DFT results

Compound & Case & Theory & Remark & Result \\
\hline
amorphous InGaZnO4 (cooled at 270 K/ps) & O atom (neighbours Ga at 1.84 Å (which has 4 O), Zn at 2.00 Å (4 O), In at 2.11 Å (5 O)), defect-free, quenched sample 1 & r2SCAN & not checked against measurements; a learned potential made the glass & initial-state oxygen 1s core-electron binding energy minus its mean value in the film without defects -0.40 eV \\
O interstitial in amorphous In-Ga-Zn-O (In:Ga:Zn = 4:2:3) & Fermi level at the CBM, chemical potential set by ½O$_{2}$, site forming a peroxide-type O–O dimer in the 0 charge state, one atom with bond lengths of 1.91 Å to Zn and 2.18 Å to In, the other 2.22, 2.28 and 2.31 Å to In & HSE06 & a learned potential made the glass; not checked against measurements, and a related check on crystals missed; one site in one model & charged-state formation energy (q = 0) 1.04 eV; charged-state formation energy (q = -2) -1.12 eV \\
zb-GaN:Hf with Hf on 6.25% of cation sites and compensating cation vacancies on 2.08% & fully relaxed, single Ga$_{44}$Hf$_{3}$N$_{48}$ SQS & r2SCAN & the same calculation in HSE06 missed its lab check & computed energy gap (counting any defect levels) 1.41 eV \\
isolated neutral Ni–Pb diatomic system & lowest-energy state found, ratio of the interatomic potential to the unscreened nuclear repulsion & scalar-relativistic r2SCAN & not checked against measurements & ratio of the interatomic potential to the unscreened nuclear Coulomb repulsion at 0.8 Å 0.0119; ratio of the interatomic potential to the unscreened nuclear Coulomb repulsion at 0.9 Å 0.00827 \\